Task: estimate the DFT-r2SCAN result for GdRe2SiC (Cmcm).
Answer: largest atomic moment 7.00 μB, magnetisation 0.00 T, size of the spin polarisation at Fermi level 0.0 % and lead of parallel spins over the best other order -6 meV per magnetic atom

Task: estimate the DFT-r2SCAN result for Ce2W9O27 (P2/m).
Answer: formation energy -2.50 eV/atom

Q: What does DFT-HSE06 give for Te7SCl2 (P1)?
A: The calculated least direct gap is 1.72 eV.

Task: estimate the r2SCAN+D4 result for rhombohedral AlAsO3 (R-3, rhombohedral).
Answer: calculated band gap of a free layer 5.27 eV